Calculated properties

We ran r2SCAN meta-GGA on an O atom (neighbours Ga at 1.86 Å (which has 4 O), Ga at 2.06 Å (6 O), In at 2.20 Å (5 O), In at 2.23 Å (5 O)) in amorphous indium gallium zinc oxide with an atomic ratio of In:Ga:Zn = 2:3:1 (quenched, defect-free, sample ID 4) (remark: not checked against measurements; a learned potential made the glass) and found that its O 1s binding energy shift without final-state effects, relative to the O average in the defect-free film is 0.68 eV. When a free-standing 0.65 nm diameter [0001] nanowire of hexagonal TaSi2 [P6_222] (15-atom Ta5Si10 repeat unit, axial transport at 300 K) is calculated with r2SCAN meta-GGA (remark: not checked against measurements; partly reconstructed from the ideal cut), the ballistic conductance Gb with EF shifted by -0.2 eV is 1.16 G₀, the ballistic conductance Gb with EF shifted by -0.1 eV is 1.93 G₀, the ballistic conductance Gb with EF shifted by +0.1 eV is 2.02 G₀ and the ballistic conductance Gb with EF shifted by +0.2 eV is 2.55 G₀. When the band of the torsion of OH bonded to Mo (the lower in wavenumber of 2 such; one mode per cell) at the reacting site after the step O-MoCl3(OH)* + H2O → O-MoCl2(OH)2* + HCl (earlier: MoCl5 binds at O-H and loses Cl as HCl, then H2O replaces the grafted group's Cl with OH, releasing HCl) on α-cristobalite SiO2(101) surface with 4.9 single silanol groups per nm² (supercell cross-section 1.6 nm²) is calculated with DFT (PBEsol) (remark: such values missed their lab check in r2SCAN+rVV10; the product may have lower forms), the harmonic vibrational wavenumber ν̃ is 463 cm^-1. We ran HSE06 hybrid DFT on a regular arsenic-arsenic bond near the interface of Al2O3 with the arsenic-terminated (001) face of GaAs (1.5 Å into the GaAs from interface 2, the lower As-terminated (001) face of GaAs against Al2O3, total charge 0, reaction: among the atoms of As-As + H2, a step that breaks As-As, As-H, As-H, O-Al and Al-H and forms As-H, As-H and As-H) (remark: one path at one site in one model; a more direct path may be much lower; an end point may not be fully relaxed; more than one step, with one saddle converged; r2SCAN's zero-point terms may not suit the hybrids; not checked against measurements) and found that its TS energy referenced to the separated reactants, neutral site and gas-phase H2 is 1.09 eV. We ran r2SCAN+rVV10 on a surface Ti atom (bonded to 2 H and 9 Ti, and to C of the adsorbate; 0.2 Å above the adsorbate-free surface's top heavy atom; one of 2 alike) beside reacted SiMe3(NHSiMe3) (split into C6H12NSi2 (on Ti) and 7 × H (on Ti)) on adsorbate-free Ti(0001) (surface concentration Γ = 0.84 nm⁻²) (remark: other products may be lower) and found that its shortest Ti–H bond is 1.98 Å, its maximum Ti–H bond length is 2.00 Å, its shortest Ti–Ti bond length is 2.78 Å, its max. Ti-Ti bond distance is 3.05 Å and its length of the Ti-C bond to the adsorbed species is 2.14 Å. When the band of the symmetric Si-Cl stretch of Cl bonded to Si (mixed with the skeletal bend at Si bonded to two Cl, O and Si; the 3rd highest in wavenumber of 3 such; one mode per cell) at the reacting site before the step O-H* + O-Si(SiCl3)Cl2* → (O)2Si(SiCl3)Cl* + HCl (earlier: Si2Cl6 binds at O-H and loses Cl as HCl; SiCl3 = trichlorosilyl) on amorphous InGaZnO4 with 6.9 OH/nm² (supercell cross-section 1.2 nm²) is calculated with DFT (PBEsol) (remark: one small patch, and a learned potential made the glass), the average length of the stretching bonds is 2.060 Å. When a surface O atom (bonded to H and Ga, and to Sn of the adsorbate; donating an H bond to O; 0.4 Å below the adsorbate-free surface's top heavy atom; one of 2 alike) beside the adsorbed product of the step O-H* + O-Sn(NMe2)3* → (O)2Sn(NMe2)2* + HNMe2 (earlier: Sn(NMe2)4 binds at O-H and loses NMe2 as HNMe2) on β-phase Ga2O3 (010) facet with a hydroxyl layer of 5.8 terminally bound and 5.8 bridge-bonded OH per nm² (surface concentration Γ = 0.73 nm⁻²) is calculated with r2SCAN ΔSCF on r2SCAN+rVV10 geometries (remark: its lab check passed, but had no case like this; the product may have lower forms), the EB(O 1s) (adsorbate-free surface E_vac = 0, calibrated to one experimental line) is 536.83 eV, the O 1s relative binding energy (substrate line set to zero) is 1.09 eV, the initial-state contribution to the O 1s core-level shift relative to the substrate peak is 0.45 eV and the final-state relaxation term in BE(O 1s) − BE(substrate O 1s) is 0.64 eV. When HCOOH(a) → CHOH(a) + O(a) on the Ru(0001) surface with a preadsorbed chlorine density of 5.9 atoms/nm² (cell cross-section 1.02 nm^2) is calculated with harmonic transition-state theory on rev-vdW-DF2 (remark: this method missed its lab check on clean surfaces' barriers; any barrier to entering the layer is left out), the log10 of the reactive sticking probability at 300 °C, assuming no blocking by the layer is -7.0. When the reaction Mo(acac)* + H* → Mo* + Hacac* on Mo(111) (Hacac: acetylacetone (enol), acac: acetylacetonate) is calculated with harmonic transition-state theory on r2SCAN+rVV10//rev-vdW-DF2 (remark: the same calculation in rev-vdW-DF2 missed its lab check on barriers; the saddle is only one stage's, and another may be higher; DFT didn't follow the whole path), the log10 k_fwd (s⁻¹ per site, unit coverages) at 200 °C is -11.4, the log10 k_fwd (s⁻¹ per site, unit coverages) at 300 °C is -7.0, the log10 k_fwd (s⁻¹ per site, unit coverages) at 400 °C is -3.9 and the log10 of the backward rate constant in site⁻¹ s⁻¹ at 300 °C and unit coverages is 3.8. We ran LAK on r2SCAN geometries on a Ga atom (bonded to 5 O; 2.84 Å from the defect) at interstitial H (charge -1; as a hydroxyl; nearest metals Ga at 2.5 Å, Ga at 2.8 Å, Ga at 2.8 Å, Ga at 2.8 Å and Zn at 3.2 Å) in amorphous Ga-Zn oxide (Ga:Zn = 5:1) (remark: such values missed their lab check; a learned potential made the glass; metals trap two of the electrons) and found that its ⁷¹Ga quadrupolar coupling constant C_Q is 7.3 MHz. When the gas-phase silylation Ti(CH3)Cl3 + SiHCl3 → Ti(SiCl3)Cl3 + CH4 is calculated with PBE0-D3(BJ)//ωB97X-D3(BJ) (remark: not checked against measurements), the heat of reaction ΔH at 298 K is -9.7 kJ mol⁻¹. We ran binary-encounter-Bethe (BEB) theory on Hartree-Fock orbitals with an ωB97M-V threshold on gaseous V(OH)(OEt)3 (name: triethoxo(hydroxo)vanadium) (remark: not checked against measurements) and found that its total electron impact ionisation cross-section at 50 eV is 21.8 Å², its total electron impact ionisation cross-section at 70 eV is 24.1 Å², its total electron impact ionisation cross-section at 100 eV is 24.3 Å², its total electron impact ionisation cross-section at 200 eV is 20.3 Å², its total electron impact ionisation cross-section at 500 eV is 12.4 Å² and its total electron impact ionisation cross-section at 1000 eV is 7.65 Å². When an In atom (bonded to 5 O; to 4 O without the defect; 2.99 Å from the defect) at an O vacancy (charge 0; the missing O was bonded to 1 In and 3 Zn; nearest metals Zn at 1.7 Å, Zn at 1.8 Å, In at 2.2 Å, Zn at 2.7 Å and In at 3.0 Å) in amorphous In-Zn oxide (In:Zn = 1:2) is calculated with r2SCAN meta-GGA (remark: not checked against measurements; a learned potential made the glass; it may ionize in a larger cell; includes a lasting rearrangement of the glass; with the core hole its sign may differ), the In 1s binding energy shift without final-state effects, relative to the In average in the defect-free film is 0.03 eV and the defect-induced initial-state shift in the In 1s binding energy of the same atom is -0.12 eV. We ran G₀W₀@r2SCAN + r2SCAN relaxation energies on Si_{i} in MgAl2O4 spinel [Fd-3m] (remark: a lower state may be missing; a charge may not be stable; the host's gap may be too narrow; not converged with the cell's size; not checked against measurements) and found that its (-2/-1) defect level above the top of the valence band is 7.08 eV. When dissolved Ge in hexagonal Pd2Si [P-62m] (Δμi ≤ 0 and vacancy E_f ≥ 0 as the only bounds on the rich limits, no limits from other compounds) is calculated with optB86b-vdW on r2SCAN geometries (remark: not checked against measurements), the activation energy for interstitial diffusion at equilibrium under Pd-rich conditions, referenced to the most stable site is 5.09 eV and the activation energy for interstitial diffusion at equilibrium under Si-rich conditions, referenced to the most stable site is 3.08 eV. We ran rev-vdW-DF2 on R-type 2L-WS2 in a sliding-induced stacking transition from AbA BcB to AbA CaC (compressive normal stress of 8 GPa across the layers, letters run bottom to top, capital letters denote anions) (remark: not checked against measurements) and found that its maximum interlayer shear stress is 1861 MPa. When N,N'-dimethylacetamidinate detachment from adsorbed Al(Me-amd)(C2H5) on aluminum-terminated NiAl(100), leaving Al(C2H5)* and Me-amd* (Me-amd: N,N'-dimethylacetamidinate) is calculated with harmonic transition-state theory on RPBE//rev-vdW-DF2, the 200 °C forward rate constant, log10(k/s⁻¹) is 8.1, the 300 °C forward rate constant, log10(k/s⁻¹) is 9.1, the 400 °C forward rate constant, log10(k/s⁻¹) is 9.9 and the log10 of the backward rate constant in site⁻¹ s⁻¹ at 300 °C and unit coverages is 4.3. When a Ga atom (bonded to 4 O at 1.85 to 1.89 Å) in amorphous InGaO_x (In/Ga = 1/1) (quenched, defect-free, sample ID 6) is calculated with LAK on r2SCAN geometries (remark: such values missed their lab check; a learned potential made the glass), the ⁷¹Ga quadrupolar coupling constant C_Q is -6.5 MHz. When F on O's site next to interstitial H in wurtzite BeO [P63mc] (charge -2, atom: Be with 1 H at 1.40 Å, 3 O at 1.71 to 1.93 Å, 1 F at 1.75 Å and 2 Be at 2.07 to 2.20 Å, 1.4 Å from the defect) is calculated with HSE06 ΔSCF on r2SCAN geometries (remark: such values missed their lab check, which had only other elements), the Be 1s XPS chemical shift relative to the defect-free host is -1.96 eV. We ran r2SCAN+rVV10 on the band of the Hf-O stretch of OH bonded to two Hf (one mode per cell) at the reacting site before the step O-H* + O-MoO2Cl* → (O)2MoO2* + HCl (earlier: MoO2Cl2 binds at O-H and loses Cl as HCl) on hydroxylated monoclinic HfO2(-111), with 2.3 terminal OH and 2.3 bridging OH per nm² (1.3 nm² cell) (remark: other bonds also changed, which the equation doesn't show) and found that its average length of the stretching bonds is 2.094 Å and its Cartesian harmonic force constant k coupling the two atoms along their bond is 7.5 eV/Å². When one adsorbed Co atom on an Ag(110) substrate is calculated with r2SCAN+rVV10 (remark: this method missed its lab check on metal adatoms; the adatom is metastable, as it's lower once it enters or rearranges the surface), the Eb of the adatom relative to the free atom (negative = bound) is -3.291 eV. We ran r2SCAN+rVV10//rev-vdW-DF2 on the reaction Co(tmeda)Cl2* → Co(tmeda)Cl* + Cl* on Co/Si-terminated CoSi(100) precovered with 14.1 Si per nm² (1.56 nm² cell, tmeda: tetramethylethylenediamine) (remark: the same calculation in rev-vdW-DF2 missed its lab check on clean surfaces' barriers; the surface itself rearranges; the energy of spin polarization is rev-vdW-DF2's; the clean surface was searched harder than the layer; the slab's lower magnetic state isn't used; it binds differently on the clean surface) and found that its change in transition-state energy from the clean surface, with both energies relative to the gas is 1.62 eV. We ran r2SCAN molecular dynamics on one impact of a neutral 25 eV Cl atom on structurally reorganized variant of NH2- and NH-bearing amorphous Si3N4 (normal impact, in-plane distance from the aim point 1.12 Å for N (depth 4.2 Å) and 0.41 Å for Si (depth 5.2 Å), sample at 0 K, depths referenced to the topmost host atom, negative outward) (remark: one trajectory, not a mean; a learned potential made the glass) and found that its net potential-energy increase ΔEp after 33 fs is 1.73 eV, its net potential-energy increase ΔEp after 39 fs is 6.41 eV, its net potential-energy increase ΔEp after 45.4 fs is 10.88 eV, its net potential-energy increase ΔEp after 83.6 fs is 14.73 eV, its net potential-energy increase ΔEp after 241.1 fs is 9.29 eV and its net potential-energy increase ΔEp after 362.5 fs is 7.06 eV. We ran PBEsol ΔSCF on r2SCAN+rVV10 geometries on a surface Zn atom (bonded to 4 O; 1.2 Å below the adsorbate-free surface's top heavy atom) beside intact adsorbed H2S on hydroxylated (0001) slab of wurtzite ZnO (bridging OH: 5.6 nm⁻²) (surface concentration Γ = 0.92 nm⁻²) (remark: its lab check passed, but had no case like this; the slab has an unscreened polarization field; the slab's own field lowers the top's lines by roughly 0.2 eV against the substrate's; its calibration, in a metal, may not carry over; at best metastable, as a reacted form is lower; a bond of the surface opens) and found that its EB(Zn 2p3/2) (adsorbate-free surface E_vac = 0, calibrated to one experimental line) is 1024.08 eV. When the band of the Hf-Cl stretch of Cl bonded to Hf (one mode per cell) at the reacting site after the step HfCl4 → HfCl3* + Cl* on (-111)-oriented monoclinic ZrO2 with a bare surface (supercell cross-section 1.3 nm²) is calculated with rev-vdW-DF2 (remark: such values missed their lab check in r2SCAN+rVV10; the product may have lower forms; less sure, as it couples to atoms that were held), the harmonic vibrational wavenumber ν̃ is 385 cm^-1. When Cd_{Ga} in cubic Ga3AlP4 [P-43m] (chemically ordered alloy) is calculated with HSE06 hybrid DFT (remark: may be too deep; not checked against measurements), the (-1/0) defect level above the top of the valence band is 0.30 eV and the (-1/0) defect level below the bottom of the conduction band is 1.99 eV. We ran r2SCAN molecular dynamics on the recoil ejection of O from the surface of bare MgO(100) (kick 50° from the outward normal at a random open azimuth to the O atom, which has 5 O-Mg bonds to the surface and is outermost, 1.41 nm² cell at 0 K, one trajectory after a recoil of 13.41 eV) and found that its kinetic energy of O along the surface normal at t = 6.56 fs is 5.11 eV, its kinetic energy of O along the surface normal at t = 13.24 fs is 5.09 eV, its kinetic energy of O along the surface normal at t = 19.88 fs is 4.53 eV, its kinetic energy of O along the surface normal at t = 26.22 fs is 3.68 eV, its kinetic energy of O along the surface normal at t = 34.51 fs is 2.72 eV and its kinetic energy of O along the surface normal at t = 43.84 fs is 2.03 eV. We ran PBEsol on r2SCAN geometries on an added Ir atom in a-GeSe2 (mean of per-cell minimum-energy sites) (remark: not checked against measurements; a learned potential made the glass; the guest binds to a flaw of the glass in some cells) and found that its (-1/+1) defect level above the top of the valence band is 0.54 eV. We ran r2SCAN on r2SCAN+rVV10 geometries on a Cl atom (bonded to Al; accepting an H bond from O; one of 3 alike) of intact adsorbed AlCl3 on AlN(10-10) surface with every topmost Al capped by one OH and every topmost N by one H (surface concentration Γ = 1.08 nm⁻²) (remark: the surface is metastable, as it has a lower form; a bond of the surface opens) and found that its Cl Bader charge (ground state) is -0.81 e, its Bader charge on Cl in the core-hole state, including the charge of the hole is 0.02 e, its number of electrons gained by the adsorbate on core-hole formation from Bader analysis, which overestimates the charge transfer is 0.11 and its range (max − min) of Cl 2p3/2 shifts over like atoms in the initial-state approximation is 0.28 eV. We ran r2SCAN molecular dynamics on the recoil ejection of NH2 from the surface of initially bare TiN(100), then modified (added H: 5.6 per nm²) (kick along the outward normal to the group NH2 as a whole, which has 2 N-Ti bonds to the surface and whose N lies 0.71 Å below the highest atom, 0.71 nm² cell at 0 K, one trajectory after a recoil of 4.055 eV) and found that its net potential-energy increase ΔEp after 8 fs is 0.88 eV, its net potential-energy increase ΔEp after 16.95 fs is 2.06 eV, its net potential-energy increase ΔEp after 30.45 fs is 3.07 eV, its net potential-energy increase ΔEp after 48.45 fs is 3.36 eV and its net potential-energy increase ΔEp after 70.95 fs is 3.40 eV. When a near-interface Si dangling bond with three O back-bonds at SiO2/Si-strained Si0.75Ge0.25(110) (4.3 Å into the amorphous SiO2 from interface 2, total charge 0, reaction: Si• + HCl → Si-Cl + H) is calculated with r2SCAN+rVV10 (remark: one path at one site in one model; an end point may not be fully relaxed; a higher saddle may be missing; not checked against measurements), the forward activation energy is 0.65 eV and the backward barrier is 1.49 eV. We ran r2SCAN meta-GGA on Co at the Σ3 (112)[1-10] symmetric tilt grain boundary in fcc Rh (one solute atom per 0.71 nm²) (remark: this method missed its lab check) and found that its solute binding energy at the most stable site relative to a substitutional site in bulk Rh, negative if bound is -0.12 eV.